Computed values

Compound  Symmetry  Case  Functional  Calculated maximum bandgap in the neighbourhood of the Fermi energy [eV]  Calculated highest occupied to lowest unoccupied eigenvalue gap [eV]
ordered Ge₀.₄Si₀.₆  Imm2  gallium substituting for germanium (site 2 of 4), 1/12 substitution  rev-vdW-DF2  0.228  0.000